DFT results

* MgCd2HgS4 (No. 6), neutral Mg on the Cd site (site 1 of 2), 32-site supercell, all Δμ = 0 relative to the elemental phases: PET-OMAD-S (machine-learned potential) E_form -1.58 eV